DFT results

compound & space group & system & functional & result \\
\hline
Ca2AuCu3Ge4 & P-4m2 & neutral Ca vacancy, 30-atom cell & DFT-LDA & density of states within about 0.4 eV of the Fermi level 0.425 states/eV per atom \\
LaYMg$_{4}$Cd$_{2}$ & P4/mmm, #123 & - & GAM & density of states within about 0.4 eV of the Fermi level 0.658 states/eV per atom; energy of mixing from LaYCd6 and LaYMg6 in the P4/mmm structure 19.00 meV/atom \\
Ag3Au5Al6 & Amm2 & - & mBEEF & density of states within about 0.4 eV of the Fermi level 0.201 states/eV per atom \\
Fe$_{14}$CoNi & Cmmm, #65 & - & DFT (PBEsol) & density of states within about 0.4 eV of the Fermi level 0.962 states/eV per atom; spin polarisation near the Fermi level 7.10 %; largest spin moment on one atom 2.558 μB \\
V$_{3}$Te$_{2}$ & I4/mmm, #139 & P-on-Te substitution ($\mathrm{P_{Te}}$), substitution level 1/10 & HSE06+D3(BJ) & density of states within about 0.4 eV of the Fermi level 0.551 states/eV per atom \\
Hf2TaGe2 & P4/mbm & - & DFT (PBEsol) & density of states within about 0.4 eV of the Fermi level 0.440 states/eV per atom \\
Ti5Ge2Sb & I4/mcm & neutral Ge-on-Ti antisite (11-fold site), 32-atom cell & HSE06 hybrid DFT & density of states within about 0.4 eV of the Fermi level 0.614 states/eV per atom \\
Mg3Pt2Au & P4/mmm & - & HSE06 hybrid DFT & density of states within about 0.4 eV of the Fermi level 0.210 states/eV per atom \\